Calculated properties

Q: What does PBEsol+D3 give for InGaAlP3 (P3m1)?
A: The computed smallest direct gap is 0.923 eV.

Q: What does PET-MAD-S 1.6 (machine-learned potential) give for Ir2Pd (I4/mmm) (-1.5% uniaxial strain along [001])?
A: The volume is 14.4 Å³/atom.

Task: estimate the DFT (LDA) result for As5K3O9 (P31m).
Answer: mean electron mass 0.66 m_e

Q: What does DFT (LDA) give for rock-salt YSe (Fm-3m) (+2.4% biaxial strain in the (001) plane, other dimensions held) (remark: without LO-TO splitting)?
A: The top optical phonon is 223 cm-1.